{"compound": "InBN2", "space_group": "P3m1", "method": "LAK", "computed smallest direct gap [eV]": 1.333}
{"compound": "NiAs-type chromium monotelluride", "system": "+2% axial strain in the [11-20] direction", "method": "WC", "magnetic moment [Bohr magnetons per atom]": 1.97, "experimental value": "unstrained CrTe (hexagonal pyrrhotite structure, P63/mmc): saturation moment per atom 1.2 μB (0 K)"}